cyclo[C(CH<sub>2</sub>CH<sub>3</sub>)CH<sub>2</sub>CH<sub>2</sub>CH<sub>2</sub>CH](ads) on Ru(0001) was studied in rev-vdW-DF2, where its shortest interfacial H–Ru bond, adsorbate H to surface Ru equals 1.99 Å, its shortest interfacial C–Ru bond, adsorbate C to surface Ru equals 2.19 Å, its d<sub>max</sub>(C-C) within the adsorbate equals 1.54 Å and its d(C–H) in the adsorbate equals 1.15 Å.